First-principles data

Q: What does transition-state theory on PBEsol with r²SCAN+rVV10's prefactor give for a single Co adatom on Ru(0001) with Ir in a quarter of its top layer (remark: not checked against measurements; the added element's arrangement is assumed)?
A: The jump rate per path along the easiest diffusion direction at 25 °C is 1.6e+07 s⁻¹, the jump rate per path along the easiest diffusion direction at 100 °C is 1.8e+08 s⁻¹, the jump rate per path along the easiest diffusion direction at 250 °C is 2.8e+09 s⁻¹ and the jump rate per path along the easiest diffusion direction at 400 °C is 1.3e+10 s⁻¹.

Q: What does transition-state theory on r²SCAN+rVV10 give for a single Mo adatom on Au(111) under 1.5% of biaxial compression (remark: not checked against measurements; the adatom is metastable, as it's lower once it enters or rearranges the surface; only a scale, as the barrier is under 3 kT)?
A: The jump rate per path along the easiest diffusion direction at 25 °C is 2.1e+11 s⁻¹, the jump rate per path along the easiest diffusion direction at 100 °C is 3.2e+11 s⁻¹, the jump rate per path along the easiest diffusion direction at 250 °C is 5.2e+11 s⁻¹ and the jump rate per path along the easiest diffusion direction at 400 °C is 6.7e+11 s⁻¹.

Task: estimate the transition-state theory on RPBE with r²SCAN+rVV10's prefactor result for a single P atom adsorbed on Al(110) (remark: the same calculation in r2SCAN+rVV10 missed its lab check on barriers).
Answer: jump rate per path along the easiest diffusion direction at 25 °C 620 s⁻¹, jump rate per path along the easiest diffusion direction at 100 °C 49000 s⁻¹, jump rate per path along the easiest diffusion direction at 250 °C 7e+06 s⁻¹ and jump rate per path along the easiest diffusion direction at 400 °C 1.1e+08 s⁻¹

Task: estimate the transition-state theory on RPBE result for a single Pt adatom on Ni(111) under 1.5% of biaxial tension (remark: not checked against measurements; the adatom is metastable, as it's lower once it enters or rearranges the surface).
Answer: jump rate per path along the easiest diffusion direction at 25 °C 5.8e+10 s⁻¹

Q: What does transition-state theory on PBEsol with r²SCAN+rVV10's prefactor give for a single Mn adatom on Os(0001) (remark: the same calculation in r2SCAN+rVV10 missed its lab check on barriers)?
A: The jump rate per path along the easiest diffusion direction at 25 °C is 1e+08 s⁻¹, the jump rate per path along the easiest diffusion direction at 100 °C is 7.8e+08 s⁻¹, the jump rate per path along the easiest diffusion direction at 250 °C is 7.9e+09 s⁻¹ and the jump rate per path along the easiest diffusion direction at 400 °C is 2.9e+10 s⁻¹.

Q: What does transition-state theory on r²SCAN+rVV10 give for a single Au adatom on graphene under 3% of biaxial tension (remark: this method missed its lab check on barriers; only a scale, as the barrier is under 3 kT)?
A: The jump rate per path along the easiest diffusion direction at 25 °C is 1.7e+11 s⁻¹, the jump rate per path along the easiest diffusion direction at 100 °C is 2.2e+11 s⁻¹, the jump rate per path along the easiest diffusion direction at 250 °C is 3e+11 s⁻¹ and the jump rate per path along the easiest diffusion direction at 400 °C is 3.5e+11 s⁻¹.

Q: What does transition-state theory on RPBE with rev-vdW-DF2's prefactor give for a single S adatom on bare TiN(111), ending in Ti (remark: the same calculation in r2SCAN+rVV10 missed its lab check on barriers; the program warned about an electronic state; the slab's magnetism may be an artefact; only a scale, as the barrier is under 3 kT)?
A: The jump rate per path along the easiest diffusion direction at 400 °C is 1.3e+11 s⁻¹.

Task: estimate the transition-state theory on r²SCAN+rVV10 result for a single O atom adsorbed on Zn(0001) (remark: this method missed its lab check on barriers).
Answer: jump rate per path along the easiest diffusion direction at 25 °C 6.6 s⁻¹, jump rate per path along the easiest diffusion direction at 100 °C 1900 s⁻¹, jump rate per path along the easiest diffusion direction at 250 °C 1.2e+06 s⁻¹ and jump rate per path along the easiest diffusion direction at 400 °C 4.2e+07 s⁻¹

Q: What does transition-state theory on r²SCAN+rVV10 give for a single Co adatom on Bi-substituted Cu(100) (Bi in 1/4 of the top layer) (remark: not checked against measurements; the adatom is metastable, as it's lower once it enters or rearranges the surface; the added element's arrangement is assumed)?
A: The jump rate per path along the easiest diffusion direction at 25 °C is 95000 s⁻¹, the jump rate per path along the easiest diffusion direction at 100 °C is 3.1e+06 s⁻¹, the jump rate per path along the easiest diffusion direction at 250 °C is 1.6e+08 s⁻¹ and the jump rate per path along the easiest diffusion direction at 400 °C is 1.5e+09 s⁻¹.

Task: estimate the transition-state theory on HSE06//r²SCAN+rVV10 with r²SCAN+rVV10's prefactor result for a single V adatom on monolayer WSe2 (remark: the same calculation in r2SCAN+rVV10 missed its lab check on barriers).
Answer: jump rate per path along the easiest diffusion direction at 25 °C 9.4e+08 s⁻¹, jump rate per path along the easiest diffusion direction at 100 °C 6e+09 s⁻¹, jump rate per path along the easiest diffusion direction at 250 °C 5e+10 s⁻¹ and jump rate per path along the easiest diffusion direction at 400 °C 1.6e+11 s⁻¹

Q: What does transition-state theory on r²SCAN+rVV10 give for an individual indium adatom on the surface of monolayer 1T-SnS2 (remark: this method missed its lab check on barriers; may depend on the cell and k-mesh; only a scale, as the barrier is under 3 kT)?
A: The jump rate per path along the easiest diffusion direction at 250 °C is 7.2e+10 s⁻¹ and the jump rate per path along the easiest diffusion direction at 400 °C is 1.4e+11 s⁻¹.

Task: estimate the transition-state theory on rev-vdW-DF2 result for a single V adatom on bare β-Mo2N(001) (remark: the same calculation in r2SCAN+rVV10 missed its lab check on barriers).
Answer: jump rate per path along the easiest diffusion direction at 25 °C 73 s⁻¹, jump rate per path along the easiest diffusion direction at 100 °C 10000 s⁻¹, jump rate per path along the easiest diffusion direction at 250 °C 3e+06 s⁻¹ and jump rate per path along the easiest diffusion direction at 400 °C 6.9e+07 s⁻¹